DFT results

a-SiO₂ (4.1 OH/nm²), reaction O-H* + Ru(EtCp)2 → O-Ru(EtCp)* + EtCpH (Ru(EtCp)2 = bis(ethylcyclopentadienyl)ruthenium) at a full inhibitor layer of (dimethylamino)dimethyl(3,3,3-trifluoropropyl)silane (bound by SiMe2(C2H4CF3)(NMe2) + H* → SiC5H10F3* + C2H7N; 2.1 per nm²), cell footprint 1.45 nm², gas pressure set to 10 Pa by transition-state theory on ωB97M-V//r²SCAN+rVV10 (remark: not checked against measurements; an unconfirmed saddle; one patch of a glass that a learned potential made; the slab has a lower form; with estimated vibrations) -> Arrhenius E_a of the reaction from the adsorbed state at 250 °C 3.04 eV, base-10 logarithm of the unimolecular rate constant from the adsorbed state in s⁻¹ at 250 °C -18.2, log10 of the back-reaction rate constant in s⁻¹ at 250 °C 5.5, decadic logarithm of the reaction probability per incident molecule at 250 °C -28.5